{"compound": "Mn3CoRu2As3", "space_group": "Amm2", "method": "r2SCAN", "magnetic moment [μB/atom]": 1.3}
{"compound": "Pd6PbBi", "space_group": "No. 123", "method": "r2SCAN", "magnetic moment [μB/atom]": 0.0}